First-principles data

DFT-PBEsol run on monoclinic Ag2CuSn (space group No. 6) finished: density of states within about 0.2 eV of the Fermi energy = 0.285 states/eV per atom
DFT (LDA) run on orthorhombic GeHfO3 (space group No. 38), at 9 GPa finished: calculated electronic band gap = 2.39 eV
DFT-PBEsol run on rhombohedral TiCrC2 (space group No. 166), +1.6% biaxial strain in the (0001) plane, other dimensions held finished: average nearest-neighbor distance ⟨d_NN⟩ = 2.079 Å, shortest Ti–neighbor distance in the first coordination shell = 2.136 Å, distance from titanium to the furthest atom in its first coordination sphere = 2.136 Å
DFT-r2SCAN run on CaF2-type nickel disilicide finished: DOS at E_F = 0.268 states/eV per atom, Fermi velocity averaged over the Fermi surface = 6.619 10⁵ m/s
PET-OMAD-S (machine-learned potential) run on rhombohedral BaAu4P2 (space group No. 166) finished: cell volume per atom = 20.1 Å^3/atom
DFT-PBE run on trigonal HfSi2C3 (space group No. 156), on the lattice of TiSi2C3 finished: calculated direct band gap = 0.984 eV
PET-OMat-S+D3(BJ) (machine-learned potential) run on trigonal In2GaAs3 (space group No. 156), +4.5% biaxial strain in the (0001) plane finished: lowest Γ-point phonon frequency excluding acoustic modes (imaginary reported as negative) = 38.08 cm⁻¹
DFT-PBEsol run on orthorhombic TaVO5 (space group No. 65), at 3 GPa finished: density of states within about 0.4 eV of the Fermi energy = 0.138 states/eV per atom
DFT-PBE run on tetragonal Zr2TiSiO8 (space group No. 82) finished: cell volume per atom = 10.5 Å^3/atom
PET-OMAD-S (machine-learned potential) run on SiGe (space group Cm) finished: modulus of rigidity (Hill average) = 46.33 GPa, aggregate Young's modulus Y (VRH) = 115.5 GPa
DFT-PBE run on orthorhombic Ti2TaRh6Pt3 (space group No. 25) (remark: doubtful: it includes the strain energy of another functional's geometry) finished: formation energy from the elements = -0.69 eV per atom
DFT-PBE run on Cd4SnSiO8 (space group P2/m), on the lattice of Cu4SnSiO8 (remark: doubtful: the result may have an error that comes from the set-up or the analysis) finished: average first-shell bond length around the Cd site = 2.189 Å